Simulation summary

| Formula | Symmetry | Method | Remark | Result |
|---|---|---|---|---|
| monoclinic Cr₂K₄O₇ | C2 | r2SCAN+U | - | energy above hull 59 meV/atom; density 2.80 g/cm³ |
| triclinic C₁₀H₇O₅W | P1̄ | r2SCAN+rVV10 | - | mean Bader basin volume (W) 14.0 Å³; mean Bader basin volume (H) 6.1 Å³; mean Bader basin volume (C) 9.2 Å³; mean Bader basin volume (O) 17.4 Å³ |
| triclinic C₂H₉NO₆P₂ | P1̄ | HSE06 | - | theoretical least direct gap 7.60 eV; theoretical band gap with spin-orbit coupling 7.53 eV |
| tetragonal Ag₂F₆Ir | P4₂/mnm | r2SCAN | - | formation energy -1.49 eV per atom |
| monoclinic Cs₂O₈S₂ | P2₁/c | r2SCAN | - | formation energy -1.59 eV per atom |
| rhombohedral BiScTe₃ | R3m | r2SCAN+rVV10 | - | shear modulus 20.4 GPa; Young's modulus 50.2 GPa; Poisson ratio 0.23; density 6.55 g/cm³; hydrostatic bulk modulus 30.4 GPa; universal anisotropy index 0.78 |
| tetragonal AlBiPd₂ | P4/mmm | HSE06 | - | theoretical band gap 0.00 eV |
| tetragonal AgAuBa₂Mg | P4/nmm | r2SCAN | metallic, and in good metals electrons carry most of the heat | bulk over shear modulus 2.26; longitudinal sound speed 2.62 km/s; transverse sound speed 1.38 km/s; mean sound speed 1.54 km/s; Debye temperature 141 K; minimum lattice thermal conductivity 0.28 W/(m K) |
| orthorhombic Cl₃FSi | Pnma | r2SCAN+rVV10 | - | mean Bader basin volume (Si) 3.8 Å³; mean Bader basin volume (Cl) 34.7 Å³; mean Bader basin volume (F) 17.4 Å³ |
| rhombohedral Gd₇I₁₂Ru | R3̄ | r2SCAN+rVV10 | - | formation energy -1.42 eV per atom |
| tetragonal AlAu₆Ca | P4/mmm | r2SCAN | - | quadrupole coupling size (Al) 2.49 MHz; highest NQR line (Al) 0.746 MHz |
| monoclinic Cr₃MoNa₃O₈ | C2/m | r2SCAN+U shifted to the HSE06 gap | - | refractive index at 589 nm (nearly perpendicular to the ab plane) 1.98; refractive index at 589 nm (at 4° from a) 2.28; refractive index at 589 nm (along b) 2.29 |